With PET-OMat-S (machine-learned potential), we obtain for IrNi5TaW (Amm2) (remark: without LO-TO splitting) a highest Γ-point phonon frequency of 265 1/cm.

With SevenNet-0+D3(BJ) (machine-learned potential), we obtain for C4H2N2O4 (P2_1/c) (under 6 GPa pressure) (remark: without LO-TO splitting) a highest Γ-point phonon frequency of 2978 1/cm.

With DFT (PBEsol), we obtain for Fe2Si2U (I4/mmm) (+1.5% equibiaxial strain in (001)) (remark: without LO-TO splitting) a highest Γ-point phonon frequency of 473 1/cm.

Calculations on Ag2Cd6Ga (P-3m1) with PET-MAD-S 1.6 (machine-learned potential) (remark: without LO-TO splitting) yield a highest Γ-point phonon frequency of 135 1/cm.

Calculations on In2CS (I-42d) with PBEsol+D3 (remark: without LO-TO splitting) yield a highest Γ-point phonon frequency of 634 1/cm.

Calculations on C10H4F3NO2S (P21/c) (at 2 GPa) with r²SCAN+D3(BJ) (remark: without LO-TO splitting) yield a highest Γ-point phonon frequency of 3296 1/cm.

With DFT-LDA, we obtain for FePtCu2 (I-4m2) (remark: without LO-TO splitting) a highest Γ-point phonon frequency of 256 1/cm.

With MACE-MPA-0 (machine-learned potential), we obtain for CdSrSc4O8 (P-31m) (remark: without LO-TO splitting) a highest Γ-point phonon frequency of 691 1/cm.

With PET-OMAD-S (machine-learned potential), we obtain for Ta4ZnTlC2 (P-6m2) (remark: without LO-TO splitting) a highest Γ-point phonon frequency of 685 1/cm.

Calculations on CoPdTi6 (Pm-3) with HSE12s (remark: without LO-TO splitting) yield a highest Γ-point phonon frequency of 286 1/cm.

Calculations on F5InMg (C2/c) with MACE-MPA-0 (machine-learned potential) (remark: without LO-TO splitting) yield a highest Γ-point phonon frequency of 563 1/cm.

With PET-OMat-S (machine-learned potential), we obtain for Lu4GeAsSe2 (P2/m) (remark: without LO-TO splitting) a highest Γ-point phonon frequency of 208 1/cm.

With DFT-LDA, we obtain for VS2H (R3m) (remark: without LO-TO splitting) a highest Γ-point phonon frequency of 1387 1/cm.

With DFT (PBEsol), we obtain for Mn3Pd4 (C2/m) (remark: not the ground state; without LO-TO splitting) a highest Γ-point phonon frequency of 248 1/cm.

Calculations on a 2D sheet of aluminum monoselenide (AlSe) (in-plane strain: +2%, biaxial) with DFT (PBEsol) (remark: without LO-TO splitting) yield a highest Γ-point phonon frequency of 448 1/cm.

With PET-OMAD-S (machine-learned potential), we obtain for BaMg2AgSi (I4mm) (remark: without LO-TO splitting) a highest Γ-point phonon frequency of 269 1/cm.